Simulation summary

When F-43m GaAs(110) on Pm-3m SrTiO3(110) is calculated with r2SCAN+rVV10, the separation work is 1.17 J m⁻², the d_min (film–substrate) is 1.96 Å and the interface dipole is 1.12 eV.
We ran r2SCAN+rVV10 on orthorhombic YGe3(001) on cubic NiMnSb(111) and found that its separation work is 2.86 J m⁻², its d_min (film–substrate) is 2.35 Å and its interfacial contact potential is 0.362 eV.
When F-43m ZnS(110) on F-43m BeSe(110) is calculated with r2SCAN+rVV10, the separation work is 1.49 J m⁻², the d_min (film–substrate) is 2.08 Å and the interface dipole is -0.154 eV.
When a cubic RbI(100)/cubic RbAu(110) heterostructure, coincidence cell 2 is calculated with r2SCAN+rVV10 with HSE06 band edges, the barrier height for holes going from RbI to RbAu is -2.78 eV and the barrier height for electrons going from RbAu to RbI is 1.64 eV.
We ran r2SCAN with HSE06 band edges on Au on AlSb(001) (remark: this method failed a lab check: a barrier's change between two contacts on one III–V crystal; this method failed a lab check: a barrier's change between two nitrides or other such compounds on Si or Ge) and found that its ΦBn is 1.05 eV and its ΦBp is 0.522 eV. Experimentally, Au on AlSb has a Schottky barrier for electrons of 1.03 eV (300 K, n-type, chemically etched surface, I-V) and a Schottky barrier for holes of 0.53 eV (298 K, vacuum-cleaved surface, capacitance intercept).
We ran r2SCAN+rVV10 on rhombohedral MgPdF6(01-12) on orthorhombic SrSi6N8(010) and found that its separation work is 3.70 J m⁻², its d_min (film–substrate) is 1.60 Å and its interface dipole is 1.39 eV.
When ScFe2Si2 (011) (Pbcm) is calculated with r2SCAN, the E_vac − EF is 4.18 eV.
When R-3m RbSmS2(10-11) on Fm-3m NaCl(100) is calculated with r2SCAN+rVV10 with HSE06 band edges (remark: 4f levels left out), the barrier height for holes going from RbSmS2 to NaCl is 2.36 eV and the barrier height for electrons going from NaCl to RbSmS2 is -1.24 eV.